Calculated properties

| compound | space group | case | theory | remark | result |
|---|---|---|---|---|---|
| rhombohedral PbSi4C5 | #160 | - | DFT-PBE | - | C33 447.8 GPa; C44 106.2 GPa |
| MoRe6Co | P-6m2 | +1% biaxial strain in the (11-20) plane | MACE-MPA-0 (machine-learned potential) | - | mean atomic volume 14.7 Å³/atom |
| Li2SbNbO6 | P4/m | - | SevenNet-l3i5 (machine-learned potential) | without LO-TO splitting | highest phonon wavenumber at q = 0 (without LO–TO splitting) 812 cm-1 |
| hexagonal TaNb4P5 (tantalum niobium phosphide) | #187 | (0001)-plane biaxial strain: -2% | DFT-PBE | - | mean atomic volume 15.6 Å³/atom |
| tetragonal In5N3As2 | #119 | - | PET-OMat-S (machine-learned potential) | - | compression modulus 79 GPa |
| monoclinic intermetallic RuPtAg2Al8 | #5 | - | PET-OMat-S (machine-learned potential) | - | mean atomic volume 16.7 Å³/atom |
| rhombohedral Co3PdSi4 (cobalt palladium silicide) | #146 | - | PET-OMat-S (machine-learned potential) | - | C44 77.34 GPa; Poisson's ratio (Hill) 0.318; polycrystalline longitudinal sound velocity 6.640 km/s; v_t (polycrystal) 3.432 km/s; Θ_D (elastic) 504.0 K |
| cubic Sr2ZrTiO6 (strontium zirconium titanium oxide) | #225 | - | GW (G₀W₀@PBE) | - | calculated direct band gap 3.876 eV |